compound & symmetry & theory & computed band gap E_g [eV] \\
\hline
CaY2O4 & Cmcm & PBEsol & 3.09 \\